- HgCr2S4 (Fd-3m): r2SCAN+rVV10 (remark: with HSE06's ε∞) highest Γ phonon frequency (with NAC) 389 cm-1